gaseous PtCl3; PBE0-D3(BJ); r<sub>min</sub>(Pt–Cl), centre to ligand 2.155 angstrom; longest Pt–Cl coordination distance at the Pt center 2.189 angstrom; q<sub>IAO</sub> of the central Pt 0.79 e; Bader charge of the central Pt atom 0.81 e
gas-phase reaction NbBr3 → NbBr2 + Br; PBE0-D3(BJ); initial-state Nb-Br bond length for the ligand that is lost 2.427 angstrom; cumulative Wiberg-Mayer bond order of the leaving ligand to the remaining fragment 1.04; relaxed force constant of the dissociating bond 181 N/m; total Bader charge of the departing ligand in the reactant complex -0.54 e; D<sub>e</sub> (frozen fragment geometries) 386 kJ/mol
Nb (Im-3m), Co diffusion by exchange with a vacancy, on the Nb sublattice, in a pair with one Nb vacancy; optB86b-vdW on r2SCAN geometries (remark: the same calculation in r2SCAN missed its lab check on differences between solutes); activation energy of diffusion with equilibrium vacancies 4.02 eV; Q at fixed vacancy concentration 1.22 eV
GaN (P6<sub>3</sub>mc), threading edge dislocation (TED), Burgers vector 1/3⟨11-20⟩, line along [0001], glide plane (1-100), core structure: 8 ring, dipole array with cores 18 Å apart; HSE06 on r2SCAN geometries (remark: this method missed its lab check); highest occupied electronic state referenced to the bulk valence band edge (bulk E<sub>g</sub> = 3.21 eV) 0.47 eV; lowest unoccupied level relative to the bulk VBM (bulk band gap 3.21 eV) 2.84 eV
gaseous GeEtCl3⁺, doublet, cation of: trichloro(ethyl)germane; ωB97X-D3(BJ); zero-point energy E<sub>ZP</sub> 1.850 eV
Ga in place of one Si atom in the top plane of the Si-terminated IrSi(011) surface, axes b < a < c; rev-vdW-DF2; Ga z-coordinate relative to the top atoms of the clean slab (positive towards vacuum) 0.18 angstrom; off-site displacement of Ga 0.20 angstrom; closest gallium–iridium contact distance 2.51 angstrom; closest gallium–silicon contact distance 2.66 angstrom; Bader charge on Ga 0.53 e; maximum host-atom displacement 0.17 angstrom
amorphous Si<sub>3</sub>N<sub>4</sub>, surface groups: 4.3 NH<sub>2</sub>/nm² + 4.3 NH/nm², reaction N-[C2H6ClSi]* + Hf(NMe2)4 → N-Hf(NMe2)3* + [C2H6ClSi]NMe2 (Hf(NMe2)4 = tetrakis(dimethylamido)hafnium) at a full inhibitor layer of dichlorodimethylsilane (bound by SiMe2Cl2 + H* → SiC2H6Cl* + HCl; 2.6 per nm²), less one molecule per cell,, lateral cell area: 1.16 nm²; ωB97M-V//r2SCAN+rVV10 (remark: not checked against measurements; its edge-sharing tetrahedra may be unusually reactive; one patch of a glass that a learned potential made; the slab has a lower form); energy change of reaction from isolated reactants to adsorbed products 1.27 eV; energy of the separated products relative to the separated reactants -0.26 eV
cubic In<sub>2</sub>O<sub>3</sub>, vanadium-for-In substitution, energetically preferred configuration in each charge state; HSE06 (remark: not checked against measurements); Ω<sub>rel</sub> at q = 0 -7.1 Å3
HF-dosed hydroxylated m-ZrO<sub>2</sub>(-111), 4.5 bridging OH/nm² before dosing and 1.5 HF/nm² adsorbed, lateral cell area of 1.33 nm²; r2SCAN+rVV10 (remark: a rebuilt layer, which a real surface needn't reach; from a provisional projection); F-Zr ICOHP (avg.), added F attached to 1 Zr -4.81 eV; average F–Zr ICOBI of added F atoms coordinated to 1 Zr 0.56
amorphous InGaZnO<sub>4</sub> generated with a cooling rate of 3 K/ps, O vacancy (charge +1; the missing O was bonded to 1 In, 1 Ga and 2 Zn; nearest metals Ga at 1.9 Å, Zn at 2.0 Å, Zn at 2.3 Å, In at 2.5 Å and Zn at 3.0 Å); LAK on r2SCAN geometries (remark: not checked against measurements; a learned potential made the glass; this form is never the stable one in HSE06); standard deviation σ of the entire In, Ga and H hyperfine pattern in ESR 58.2 mT; standard deviation σ of the entire In, Ga and H hyperfine pattern in ESR after removing the nucleus with the largest contribution 18.5 mT; PR_spin (fraction of cell, ≈170 atoms) 0.052
the reaction MoO2I* → MoOI* + O* on Mo(321); rev-vdW-DF2; d<sub>TS</sub>(Mo-O), breaking bond 2.46 angstrom; abs(ν<sub>imag</sub>) at the TS, rigid slab 118 cm^-1; q<sub>Bader</sub>(ads) at the TS -1.94 e; ZPE correction to E<sub>a</sub>,fwd -0.02 eV
wurtzite AlN with Sc on 33.3% of the cation sites, (0001) film at -3% biaxial strain, one quasi-random Al32Sc16N48 cell, uniform polarization reversal through the layered hexagonal structure; GGA-PBEsol; c-axis spontaneous polarization, half the polarization change on switching 128.2 μC/cm2